hR24-tungsten triboride in R-3m, #166 was studied in r²SCAN, where its unscreened plasma energy of free electrons equals 3.24 eV, its least unscreened plasma energy over polarisations equals 3.15 eV, its sunlight absorbed by an opaque piece equals 55 %, its daylight through a 10 nm film equals 31 %, its width of hyperbolic range equals 0.00 eV and its mean interband ε2 from 800 to 2500 nm equals 15. hexagonal V4InGeC2 in P-6m2, #187 was studied in r²SCAN, where its unscreened plasma energy of free electrons equals 3.37 eV, its least unscreened plasma energy over polarisations equals 2.22 eV, its lowest plasmon equals 18.22 eV, its sunlight absorbed by an opaque piece equals 46 %, its daylight through a 10 nm film equals 23 % and its width of hyperbolic range equals 0.00 eV. tetragonal MnCo5Al4 in P4/mmm, #123 was studied in r²SCAN, where its unscreened plasma energy of free electrons equals 3.28 eV, its least unscreened plasma energy over polarisations equals 2.51 eV, its lowest plasmon equals 18.51 eV, its sunlight absorbed by an opaque piece equals 48 %, its daylight through a 10 nm film equals 31 % and its width of hyperbolic range equals 0.00 eV. La2Se5 in Cmcm was studied in r²SCAN+rVV10, where its unscreened plasma energy of free electrons equals 5.79 eV, its least unscreened plasma energy over polarisations equals 0.06 eV, its lowest plasmon equals 2.59 eV, its width of clear window above plasmon equals 0.00 eV, its plasmonic quality −ε1/ε2 at 633 nm equals 1.3 and its sunlight absorbed by an opaque piece equals 42 %. Within r²SCAN, cubic ScAgZnIn in F-43m, #216 is found to have a unscreened plasma energy of free electrons of 5.37 eV, a lowest plasmon of 12.18 eV, a plasmonic quality −ε1/ε2 at 633 nm of 0.38, a sunlight absorbed by an opaque piece of 43 %, a daylight through a 10 nm film of 24 % and a mean interband ε2 from 800 to 2500 nm of 13. YMg3Zn4 in P4/mmm was studied in r²SCAN, where its unscreened plasma energy of free electrons equals 5.73 eV, its least unscreened plasma energy over polarisations equals 5.02 eV, its lowest plasmon equals 12.78 eV, its plasmonic quality −ε1/ε2 at 633 nm equals 0.65, its sunlight absorbed by an opaque piece equals 28 % and its daylight through a 10 nm film equals 19 %. Within r²SCAN, hexagonal NbMn3B2 in P6/mmm, #191 is found to have a unscreened plasma energy of free electrons of 4.25 eV, a least unscreened plasma energy over polarisations of 3.30 eV, a lowest plasmon of 15.63 eV, a plasmonic quality −ε1/ε2 at 633 nm of 0.04, a sunlight absorbed by an opaque piece of 42 % and a daylight through a 10 nm film of 22 %. orthorhombic La5RhSn2 in Pbam, #55 was studied in r²SCAN, where its unscreened plasma energy of free electrons equals 1.85 eV, its least unscreened plasma energy over polarisations equals 1.48 eV, its lowest plasmon equals 11.85 eV, its sunlight absorbed by an opaque piece equals 49 %, its daylight through a 10 nm film equals 30 % and its width of hyperbolic range equals 0.00 eV. Within r²SCAN, cubic SrScIr4 in F-43m, #216 is found to have a unscreened plasma energy of free electrons of 3.43 eV, a lowest plasmon of 19.62 eV, a plasmonic quality −ε1/ε2 at 633 nm of 0.28, a sunlight absorbed by an opaque piece of 31 %, a daylight through a 10 nm film of 11 % and a mean interband ε2 from 800 to 2500 nm of 59. Within r²SCAN, rhombohedral LaNiRh2Ga4 in R-3m, #166 is found to have a unscreened plasma energy of free electrons of 4.48 eV, a least unscreened plasma energy over polarisations of 2.67 eV, a lowest plasmon of 14.19 eV, a plasmonic quality −ε1/ε2 at 633 nm of 0.18, a sunlight absorbed by an opaque piece of 42 % and a daylight through a 10 nm film of 32 %. cubic GdCu5 in F-43m, #216 was studied in r²SCAN, where its unscreened plasma energy of free electrons equals 2.98 eV, its least unscreened plasma energy over polarisations equals 2.89 eV, its lowest plasmon equals 9.95 eV, its plasmonic quality −ε1/ε2 at 633 nm equals 0.19, its sunlight absorbed by an opaque piece equals 37 % and its daylight through a 10 nm film equals 25 %. orthorhombic Ag2Zn7 in Cmcm, #63 was studied in r²SCAN, where its unscreened plasma energy of free electrons equals 7.30 eV, its least unscreened plasma energy over polarisations equals 6.62 eV, its lowest plasmon equals 11.19 eV, its plasmonic quality −ε1/ε2 at 633 nm equals 0.30, its sunlight absorbed by an opaque piece equals 26 % and its daylight through a 10 nm film equals 12 %. tetragonal RbCo2As2 in I4/mmm, #139 was studied in r²SCAN, where its unscreened plasma energy of free electrons equals 3.08 eV, its least unscreened plasma energy over polarisations equals 1.37 eV, its lowest plasmon equals 11.07 eV, its plasmonic quality −ε1/ε2 at 633 nm equals 0.13, its sunlight absorbed by an opaque piece equals 59 % and its daylight through a 10 nm film equals 43 %. Within r²SCAN, orthorhombic Ca4Cu3Ge in Pmm2, #25 is found to have a unscreened plasma energy of free electrons of 3.24 eV, a least unscreened plasma energy over polarisations of 2.08 eV, a lowest plasmon of 10.97 eV, a plasmonic quality −ε1/ε2 at 633 nm of 0.40, a sunlight absorbed by an opaque piece of 43 % and a daylight through a 10 nm film of 42 %. Within r²SCAN, tetragonal Mg2IrIn in I-4m2, #119 is found to have a unscreened plasma energy of free electrons of 5.18 eV, a least unscreened plasma energy over polarisations of 4.47 eV, a lowest plasmon of 14.34 eV, a sunlight absorbed by an opaque piece of 47 %, a daylight through a 10 nm film of 22 % and a width of hyperbolic range of 0.00 eV. Sc8Ru2Al in Imm2 was studied in r²SCAN, where its unscreened plasma energy of free electrons equals 1.78 eV, its least unscreened plasma energy over polarisations equals 1.28 eV, its lowest plasmon equals 13.08 eV, its sunlight absorbed by an opaque piece equals 47 %, its daylight through a 10 nm film equals 22 % and its width of hyperbolic range equals 0.00 eV. Within r²SCAN, Pd2Ga3 in P-3m1 is found to have a unscreened plasma energy of free electrons of 5.53 eV, a least unscreened plasma energy over polarisations of 4.57 eV, a lowest plasmon of 13.92 eV, a sunlight absorbed by an opaque piece of 41 %, a daylight through a 10 nm film of 20 % and a width of hyperbolic range of 0.00 eV. monoclinic Y6GaTe3Se2 in C2/m, #12 was studied in r²SCAN+rVV10, where its unscreened plasma energy of free electrons equals 3.72 eV, its least unscreened plasma energy over polarisations equals 2.98 eV, its lowest plasmon equals 15.88 eV, its sunlight absorbed by an opaque piece equals 60 %, its daylight through a 10 nm film equals 52 % and its width of hyperbolic range equals 0.14 eV. Within r²SCAN, tetragonal LaNiAs in I41md, #109 is found to have a unscreened plasma energy of free electrons of 1.87 eV, a least unscreened plasma energy over polarisations of 1.46 eV, a lowest plasmon of 14.02 eV, a sunlight absorbed by an opaque piece of 54 %, a daylight through a 10 nm film of 33 % and a width of hyperbolic range of 0.00 eV. tetragonal Y3HfRu4 in P4/mmm, #123 was studied in r²SCAN, where its unscreened plasma energy of free electrons equals 5.90 eV, its least unscreened plasma energy over polarisations equals 5.18 eV, its lowest plasmon equals 11.75 eV, its plasmonic quality −ε1/ε2 at 633 nm equals 0.05, its sunlight absorbed by an opaque piece equals 43 % and its daylight through a 10 nm film equals 35 %. trigonal Ta3WCr8 in P3m1, #156 was studied in r²SCAN, where its unscreened plasma energy of free electrons equals 2.94 eV, its lowest plasmon equals 22.32 eV, its sunlight absorbed by an opaque piece equals 39 %, its daylight through a 10 nm film equals 10 %, its width of hyperbolic range equals 0.00 eV and its mean interband ε2 from 800 to 2500 nm equals 49. monoclinic Hf2ZnGe in P21/m, #11 was studied in r²SCAN, where its unscreened plasma energy of free electrons equals 4.15 eV, its least unscreened plasma energy over polarisations equals 2.70 eV, its lowest plasmon equals 17.44 eV, its sunlight absorbed by an opaque piece equals 50 %, its daylight through a 10 nm film equals 31 % and its width of hyperbolic range equals 0.00 eV. Within r²SCAN, hexagonal Y2Au6Si3 in P-62m, #189 is found to have a unscreened plasma energy of free electrons of 3.87 eV, a least unscreened plasma energy over polarisations of 2.81 eV, a lowest plasmon of 12.38 eV, a plasmonic quality −ε1/ε2 at 633 nm of 0.54, a sunlight absorbed by an opaque piece of 39 % and a daylight through a 10 nm film of 38 %. Within r²SCAN, tetragonal Sc2OsTl in P4/mmm, #123 is found to have a unscreened plasma energy of free electrons of 4.67 eV, a least unscreened plasma energy over polarisations of 4.02 eV, a lowest plasmon of 11.87 eV, a sunlight absorbed by an opaque piece of 44 %, a daylight through a 10 nm film of 20 % and a width of hyperbolic range of 0.05 eV.